{"formula": "SiH2(NHtBu)2 adsorbed on Si(111), with one CH3 on each top Si atom", "case": "coverage 0.65 per nm², intact", "xc": "RPBE-D3//r2SCAN+rVV10", "remark": "not checked against measurements", "E_ads (negative for stable adsorption) [eV]": -0.48}
{"formula": "amorphous InGaZnO4 cooled from the melt at 3 K/ps", "case": "O atom (bonded to 2 In, 1 Ga and 1 Zn at 1.85 to 2.22 Å), pristine, quenched model 4", "xc": "HSE06 on r2SCAN geometries", "remark": "such values missed their lab check; a learned potential made the glass", "¹⁷O C_Q [MHz]": -2.63}